We ran r²SCAN+rVV10//rev-vdW-DF2 on atomic O on PF$_3$-precovered Mo(110) (3.6 PF$_3$/nm²) (1.12 nm² cell) (remark: the same calculation in rev-vdW-DF2 missed its lab check on clean surfaces) and found that its energy of formation from H$_2$O(g) and H$_2$(g) is -1.88 eV and its change in adsorption energy relative to the clean surface (positive = weaker binding) is 0.03 eV.

When an O atom (bonded to 2 In, 1 Ga and 1 Zn; 3.00 Å from the defect) at an O vacancy holding one H (charge +1; as H on metal; the missing O was bonded to 1 In, 2 Ga and 1 Zn; nearest metals Ga at 1.8 Å, In at 2.3 Å, Ga at 2.8 Å, Zn at 2.9 Å and Zn at 3.2 Å) in amorphous In-Ga-Zn-O (In:Ga:Zn = 1:4:1) is calculated with DFT (r2SCAN) (remark: not checked against measurements; a learned potential made the glass; without the cell's charged background, about 0.2 eV higher per unit of positive charge; with the core hole its sign may differ), the initial-state O 1s core-level shift (CLS) from the mean O binding energy in the defect-free film is -0.09 eV and the initial-state ΔBE(O 1s) vs. the same atom without the defect is 0.20 eV.

We ran LAK on r²SCAN geometries on an O atom (bonded to 3 Ga at 1.86 to 1.93 Å) in amorphous indium-gallium oxide (1:5 In:Ga) (defect-free, quenched sample 6) (remark: such values missed their lab check; a learned potential made the glass) and found that its ¹⁷O C_Q is 5.30 MHz.

We ran PBE0-D3(BJ)//ωB97X-D3(BJ) on the reactant complex of the gas-phase oxidative addition Rh(CH2CHCH2)(CO) + N2H4 → Rh(CH2CHCH2)(NH2)2(CO) (singlet) (remark: not checked against measurements) and found that its 298 K enthalpy referenced to the isolated reactants is -121.3 kJ mol⁻¹.

When an O atom (bonded to 4 In; 3.52 Å from the defect) at an O vacancy holding two H (charge +2; as one H on metal and a hydroxyl; the missing O was bonded to 2 In and 2 Zn; nearest metals Zn at 2.2 Å, In at 2.2 Å, Zn at 2.3 Å, In at 2.6 Å and In at 2.9 Å) in amorphous In-Zn oxide (In:Zn = 2:1) is calculated with HSE06 on r²SCAN geometries (remark: such values missed their lab check; a learned potential made the glass; includes a lasting rearrangement of the glass), the ¹⁷O C_Q is 1.81 MHz.

When an O atom (bonded to 2 In and 2 Zn; 2.77 Å from the defect) at interstitial H (charge -1; as H on metal; nearest metals Ga at 1.8 Å, In at 1.9 Å, Ga at 2.6 Å, In at 2.8 Å and Zn at 3.5 Å) in melt-quenched amorphous InGaZnO$_4$ (quench rate 3 K/ps) is calculated with HSE06 on r²SCAN geometries (remark: such values missed their lab check; a learned potential made the glass; usually not the lowest form at this charge; includes a lasting rearrangement of the glass; the sign means little, as η is near 1), the ¹⁷O C_Q is 3.48 MHz.

We ran HSE06-D3(BJ)//r²SCAN+rVV10 on the reaction O-H* + O-Mn(C5H5)* → (O)2Mn* + CpH (later ligand exchange; following O-H* + MnCp2 → O-Mn(C5H5)* + CpH; the grafted Mn is bonded to one O and one OH of the surface) on OH-covered a-SiO$_2$ with 4.1 OH nm⁻² (1.45 nm² cell) (remark: not checked against measurements; one patch of a glass that a learned potential made) and found that its overall reaction energy, products separated is 1.37 eV, its ΔE$_r$ to the adsorbed product state, prior to desorption is 0.15 eV and its energy cost of desorbing the gaseous product from the surface is 1.22 eV.

We ran PBEsol ΔSCF on r²SCAN+rVV10 geometries on a surface Al atom (bonded to 3 N, and to C of the adsorbate; level with the adsorbate-free surface's top heavy atom; one of 2 alike) beside adsorbed RuCp2 (with a ligand detached from its metal) on bare AlN(10-10) (coverage 1.08 per nm²) (remark: its lab check passed, but had no case like this; partly dissociated, with a bond stretched by over 18%) and found that its Al 2p3/2 binding energy shift relative to the substrate peak is 0.38 eV.